Simulation summary

Crystal & Space group & System & Method & Remark & A_iso(⁶⁹Ga) [MHz] & Axial hyperfine coupling constant b of ⁶⁹Ga (with A∥ = a + 2b) [MHz] \\
\hline
GaP & - & Au substitutional on Ga (Au_Ga), charge +1, spin 3/2, about Td symmetry, nucleus: Ga with 4 P at 2.36 Å, 7.7 Å from the atom with the most spin, mean of 12 alike & r²SCAN on HSE06 geometries & the ground state is unsure; the isotropic part lacks core polarization; in a test radical the isotropic part was over 25% off the all-electron value & 1.10 & 0.61 \\
GaN & - & Al–Ca complex (Al_Ga–Ca_Ga), charge +1, spin 1, about C1 symmetry, nucleus: Ga with 4 N at 1.91 to 1.98 Å, 4.07 Å from the atom with the most spin & DD-PBE0 on HSE06 geometries & the isotropic part lacks core polarization & -41.6 & 0.90 \\
β-Ga2O3 & C2/m & Sb on Ga's site, charge +1, spin 1/2, on the Ga site with 6 O at a mean 2.00 Å, about Cs symmetry, nucleus: Ga with 4 O at 1.82 to 1.89 Å, 3.51 Å from the atom with the most spin, mean of 3 alike & HSE06 & this charge is never the stable one; the isotropic part lacks core polarization & 26.5 & 1.31 \\
GaAs & - & C–Ga complex (C_As–Ga_As), charge 0, spin 1/2, about Cs symmetry, nucleus: Ga with 1 Ga at 2.38 Å and 3 As at 2.45 to 2.47 Å, 2.38 Å from the atom with the most spin & r²SCAN on HSE06 geometries & probably depends on the cell's size; rough, as it's sensitive to the k-mesh; the isotropic part lacks core polarization; in a test radical the isotropic part was over 25% off the all-electron value & -50.6 & -1.45 \\
MgO & - & Ga–Ti complex (Ga_Mg–Ti_Mg), charge 0, spin 1/2, about C2v symmetry, nucleus: Ga with 4 O at 2.08 to 2.24 Å, part of the defect, 2.62 Å from the atom with the most spin & r²SCAN on HSE06 geometries & this charge is never the stable one; the isotropic part lacks core polarization; in a test radical the isotropic part was over 25% off the all-electron value & -1509 & 1.63 \\
InGaZnO4 & P2/m & Re substitutional on Ga (Re_Ga), Ga and Zn ordered in rows, charge +2, spin 1, about Cs symmetry, nucleus: Ga with 4 O at 1.85 to 1.91 Å, 3.26 Å from the atom with the most spin & r²SCAN on HSE06 geometries & the isotropic part lacks core polarization; in a test radical the isotropic part was over 25% off the all-electron value & 56.1 & 1.84 \\